Simulation summary

Crystal  Symmetry  Case  Method  Remark  Result
gas-phase reaction SbH2(NH2) → SbH + NH3  -  -  transition-state theory on ωB97M-V//PBE0-D3(BJ)  not checked against measurements; the products need a change of spin  log10 of the high-pressure-limit unimolecular rate constant k∞ in s⁻¹ at 200 °C -8.2; log10 of the high-pressure-limit unimolecular rate constant k∞ in s⁻¹ at 300 °C -4.4; log10 of the high-pressure-limit unimolecular rate constant k∞ in s⁻¹ at 400 °C -1.7
model 2 of the SiO2/Si(001) interface  -  Si dangling bond (backed by three Si, a centre of the Pb family) near the interface, 1.2 Å into the Si from interface 2, total charge 0, reaction: Si-H + HF → Si-F + H2  r²SCAN+rVV10 + transition-state theory with a kT/h prefactor  one path at one site in one model; the products have a lower arrangement; not checked against measurements  log10(k_reverse [s⁻¹]) at 125 °C, incl. ZPE -10.5; log10(k_reverse [s⁻¹]) at 400 °C, incl. ZPE -0.7
O-precovered Ir(111) (7.8 O per nm²) with adsorbed OH  -  1.03 nm² surface supercell  optB88-vdW//rev-vdW-DF2  the same calculation in rev-vdW-DF2 missed its lab check on clean surfaces  formation energy relative to H2O(g) and H2(g) 0.59 eV; change in adsorption energy relative to the clean surface (positive = weaker binding) 0.41 eV
SiCl4 on clean Si0.5Ge0.5(100)-p(2×2) with buckled dimers  -  not dissociated, surface concentration 0.82E14 cm-2  r²SCAN+rVV10  one random arrangement of the alloy; at best metastable, as a reacted form is lower in r2SCAN+rVV10  adsorbate net charge from Bader analysis -0.04 e; vacuum-level change caused by the adsorbate -0.21 eV
V_O near the interface of m-HfO2 (001) over amorphous SiO2  -  0.7 Å into the monoclinic HfO2 from interface 1, at a site bonded to 2 Hf, Fermi level at the VBM of monoclinic HfO2, against O2 molecules  DFT (r2SCAN)  one site in one model; not checked against measurements  formation energy, charge state +2 -0.48 eV; formation energy, charge state +1 2.65 eV; formation energy, charge state 0 6.45 eV
the gas-phase reaction W(NtBu)2(NEt2)2 → W(NtBu)2(NEt2) + NEt2  -  -  ωB97M(2)//PBE0-D3(BJ)  not checked against measurements  reaction enthalpy for bond cleavage at 298 K 364.0 kJ mol⁻¹
gas-phase oxidative addition Rh(MeCp) + Si2H6 → Rh(MeCp)(SiH3)2  -  -  transition-state theory with Eckart tunneling on PW6B95-D3(BJ)//ωB97X-D3(BJ)  the same calculation in ωB97M-V missed its lab check on rates; in ωB97M-V at 300 °C it's limited by collisions, so only an upper bound; needs a change of spin, so may be far slower; overstated, as the saddle lies below the reactants; may be far slower at low pressure; a path in another spin may be far faster  log10 of the high-pressure-limit rate constant (cm³ molecule⁻¹ s⁻¹) for the triplet pathway at 100 °C -9.5; log10 of the high-pressure-limit rate constant (cm³ molecule⁻¹ s⁻¹) for the triplet pathway at 200 °C -9.4; log10 of the high-pressure-limit rate constant (cm³ molecule⁻¹ s⁻¹) for the triplet pathway at 300 °C -9.4; log10 of the high-pressure-limit rate constant (cm³ molecule⁻¹ s⁻¹) for the triplet pathway at 400 °C -9.4
polar orthorhombic (Pca21) HfO2 with Ca on 3.12% of the cation sites and compensating vacancies on 1.56% of the O sites  -  fully relaxed, one Hf31CaO63 SQS, lowest unconstrained polarization switching pathway found for 32 f.u.  DFT (PBEsol)  not checked against measurements  switching barrier E_b 55.0 meV per formula unit
formation of [SnF4(H2O)2] and H2O from [SnF3(OH)(H2O)2] and HF in aqueous solution  -  -  ωB97M-V/SMD//B3LYP-D4 with 12 explicit outer waters plus a DLPNO-CCSD(T) correction found without them  not checked against measurements, and ωB97M-V/SMD's mean absolute error on binding constants is 1.8 log units  log K_eq at 25 °C 2.5
clean Mo(110)  -  Mo atom (in Cl3Mo; bonded to 3 Cl, and to 3 Mo of the surface) of the adsorbed product of the step MoCl4* → MoCl3* + Cl* (earlier: MoCl5 dissociates at its bond to Cl), areal coverage of 0.89 per square nanometer  r²SCAN ΔSCF on r²SCAN+rVV10 geometries  not checked against measurements; the product may have lower forms; less sure for a transition metal in a compound  Mo 3d5/2 chemical shift ΔE_B referenced to Mo with 6 C neighbours in hexacarbonylmolybdenum vapour after adding the work function of the surface without the adsorbate -2.59 eV; initial-state part of the Mo 3d5/2 shift (relative to Mo bonded to 6 C in gaseous hexacarbonylmolybdenum, after adding the adsorbate-free surface's work function) 0.55 eV; final-state (screening) part of the Mo 3d5/2 shift (relative to Mo bonded to 6 C in gaseous hexacarbonylmolybdenum, after adding the adsorbate-free surface's work function) -3.14 eV
cubic BaCd  Pm-3m  r2SCAN-relaxed structure  DFT (r2SCAN)  -  Sharvin conductance per unit area through the (001) plane 0.439 ×10¹⁵ S/m²; Sharvin conductance per unit area through the (110) plane 0.476 ×10¹⁵ S/m²; Sharvin conductance per unit area through the (111) plane 0.501 ×10¹⁵ S/m²
zinc-blende AlP  F-43m  Sn on Al's site, with the pure elements as reservoirs  r²SCAN with HSE06 band edges  not checked against measurements  formation energy ΔE_f with the Fermi level at the center of the bandgap 1.33 eV; stable charge state q at midgap E_F 1 e
gaseous MnOCl  -  name: chlorooxomanganese  ωB97M-V//ωB97X-D3(BJ)  spin-contaminated  ΔE for anion relaxation from the neutral equilibrium structure -0.16 eV
the aqueous equilibrium H2CO3 ⇌ HCO3⁻ + H⁺  -  ligand, in any protonation state: carbonate  ωB97M-V/SMD//B3LYP-D4 with 12 explicit outer waters plus a DLPNO-CCSD(T) correction found without them  the method's mean absolute error on like measurements is 1.0 log units  acid dissociation exponent at 25 °C 4.5
a-InGaZnO4 (low density, 5.53 g/cc)  -  Ga atom (bonded to 4 O at 1.79 to 1.93 Å), pristine structure from quench run 5  r²SCAN with semicore states  such values missed their lab check; a learned potential made the glass  C_Q (e²qQ/h) of ⁷¹Ga 27.6 MHz
complex of a Ga vacancy and added H near the a-Al2O3/a-InGaZnO4 heterointerface  -  within non-crystalline InGaZnO4, 2.2 Å from interface no. 1  TASK  one site in one model; a metastable level in HSE06; the glass itself may hold the carrier; the passivant doesn't stay bonded at the defect; includes a wider rearrangement of the stack; an unsure charge correction; its depth differs with its charge; the same calculation in HSE06 missed its lab check  (-1/-2) charge transition level above the VBM of amorphous InGaZnO4 0.43 eV
TiN(100) slab, initially bare, with H surface coverage of 2.8 atoms per square nanometre  -  surface unit cell of 0.71 nm²  r²SCAN+rVV10  -  mean Bader charge before modification of surface Ti bonded to 1 H of the added atoms 1.84 e; mean atoms-in-molecules (AIM) Bader charge after the modification for surface Ti having 1 added H in its coordination shell 1.91 e; avg. Ti-N back bond length, surface before modification, intact bonds, surface Ti with 1 added H 2.092 Å; average length of the unbroken Ti–N back bonds after surface modification, for surface Ti atoms with 1 added H attached 2.148 Å
amorphous Ta2O5 film surface with an areal OH density of 4.7/nm²  -  reaction O-H* + HfCl4 → O-HfCl3* + HCl at a full inhibitor layer of trimethoxy(propyl)silane (bound by Si(nPr)(OMe)3 + H* → SiC5H13O2* + CH4O; 1.6 per nm²), less one molecule per cell,, 1.27 nm² surface unit cell  optB88-vdW//r²SCAN+rVV10  not checked against measurements; one patch of a glass that a learned potential made; the slab has a lower form  apparent barrier (transition state vs. separated reactants) -1.19 eV; transition-state energy relative to the adsorbed state 0.55 eV; increase in TS energy caused by the inhibitor, relative to the uninhibited surface, each at its best site 0.14 eV; reaction energy between isolated reactants and isolated products -1.56 eV
beta-Si3N4  P63/m  Al on Si's site next to Si on N's site, charge +4, Cs symmetry, atom: the defect's Al, with 4 N as neighbours  DFT (r2SCAN)  -  on-site force constant along the stiffest axis (all other atoms fixed) 27.9 eV/Å²; middle eigenvalue of the on-site force-constant matrix with all other atoms held fixed 14.1 eV/Å²; minimum principal value of the onsite force-constant tensor Φ_ii (all other atoms clamped) 11.1 eV/Å²
hydroxylated monoclinic HfO2(-111) surface (2.3 terminal OH/nm², 2.3 bridging OH/nm²)  -  C atom (bonded to 2 H, C and Zn) of intact adsorbed ZnEt2, areal coverage of 0.76 per square nanometer  PBEsol ΔSCF on r²SCAN+rVV10 geometries  its lab check passed, but had no case like this  C 1s XPS binding energy referred to the vacuum level of the surface before adsorption and calibrated to a single measured peak 288.49 eV
OH-terminated a-SiO2, 4.1 OH/nm²  -  etch step (*O)3Si(OH) + HF(g) + H2O(g) → (*O)2SiF(OH) + *OH + H2O(g) (HF breaking the Si-O back bond, with H2O as the proton's relay), at one SiO₄ unit with initial-state Si–O distances of 1.59, 1.61, 1.64 and 1.65 Å, lateral cell area 1.45 nm²  r²SCAN+rVV10  not checked against measurements; one patch of a glass that a learned potential made; one site of one small amorphous model; the surface is metastable, as it has a lower form  combined adsorption energy of the two reactant molecules before reaction (negative = exothermic) -1.41 eV; ΔE (separated reactants → separated products) -1.13 eV; energy of the separated products relative to the separated reactants, at the most favourable site found -1.44 eV; reaction energy before product desorption, relative to the separated reactants -1.92 eV
interstitial H in a stack of amorphous HfO2 and amorphous SiO2 between TiN(001) electrodes with 1.7 more O per nm²  -  2.3 Å from the electrode's outer plane at interface 2 (with the amorphous SiO2), 8.6×10¹³ per cm²  DFT (r2SCAN)  one site in one model; not checked against measurements  defect formation energy at the electrode Fermi level, referenced to H2 molecules 0.10 eV
4H-carborundum  P63mc  carbon-nitrogen pair (C_i–N_i), 4H polytype, charge 0, spin 1/2, about C1 symmetry, nucleus: Si with 4 C at 1.85 to 1.91 Å, 2.44 Å from the atom with the most spin, mean of 2 alike  hybrid DFT (HSE06)  this charge is never the stable one; the isotropic part lacks core polarization  isotropic hyperfine interaction with the ²⁹Si nucleus -44.7 MHz; ²⁹Si anisotropic hyperfine parameter b (with A∥ = a + 2b) -3.75 MHz
diamond cubic Si  Fd-3m  C on Si's site next to interstitial C, in its lowest form at each charge  hybrid DFT (HSE06)  a charge isn't stable at this strain  strain-induced change in formation energy of the defect in charge state -1 with the Fermi level at the valence band maximum, most favourable orientation, (001) biaxial strain of -2% -663 meV; strain-induced change in formation energy of the defect in charge state -1 with the Fermi level at the valence band maximum, most favourable orientation, (001) biaxial strain of +2% -345 meV